Calculated properties

Crystal & Space group & System & Method & Result \\
\hline
TiPtS$_{2}$Se$_{2}$ & P-3m1 & P = 6 GPa & HSE06+D3(BJ) & volume 17.2 Å³ per atom \\
Mg$_{2}$CdSnS$_{4}$ & R3m & with the lattice vectors of Mg$_{2}$CdZnS$_{4}$ & PET-MAD-S 1.6 (machine-learned potential) & lowest optical phonon at the zone centre (negative if imaginary) 74.38 cm⁻¹ \\
SrZnWO5 & C2/c & - & HISS & theoretical band gap 4.84 eV \\
GaAl$_{3}$AsSb$_{3}$ & R3m & - & r2SCAN+D4+SOC & theoretical smallest direct gap 0.405 eV \\